Simulation summary

[rev-vdW-DF2] adsorbed SiOC(CF3)(CHC(CF3)(O)) on Rh(100): shortest bond from adsorbate O to surface Rh = 2.08 Å, shortest bond from adsorbate C to surface Rh = 2.16 Å, shortest bond from adsorbate Si to surface Rh = 2.35 Å, longest O-C bond length within the adsorbate = 1.41 Å, longest C-C bond length within the adsorbate = 1.55 Å, O-Si bond length within the adsorbate = 1.69 Å